crystal, symmetry, functional, calculated widest gap near the Fermi level [eV], calculated gap between filled and empty levels [eV]
Zn2HfO4, Pbam, HSE12, 4.981, 4.981